When TaNbWC₂ in #10 is calculated with PET-MAD-S 1.6 (machine-learned potential), the average volume per atom is 12.4 Å³/atom.
We ran r2SCAN on CsYIn₂I₄Br₂ in #1 and found that its average volume per atom is 46.7 Å³/atom.
We ran HSE06 on ZrTaGa in #74 and found that its average volume per atom is 18.8 Å³/atom.
When TiNiCuAl in #216 ((001) plane strained biaxially by -1%) is calculated with optB86b-vdW, the average volume per atom is 12.9 Å³/atom.
We ran r2SCAN+rVV10 on NbMo₂Se₂Te₄ in #156 and found that its average volume per atom is 25.2 Å³/atom.
When In2AsN in P4/mmm (at 4 GPa) is calculated with PET-OMat-S (machine-learned potential), the average volume per atom is 18.1 Å³/atom.
We ran optB86b-vdW on PdAu₂In in #216 and found that its average volume per atom is 17.6 Å³/atom.
When WGe₅C₆ in #21 (at a pressure of 6 GPa) is calculated with r2SCAN, the average volume per atom is 12.0 Å³/atom.